With RPBE, we obtain for the (001) surface of NiIn3 (P4/nmm) a DFT-RPBE adsorption energy E_ads of H of 0.45 eV.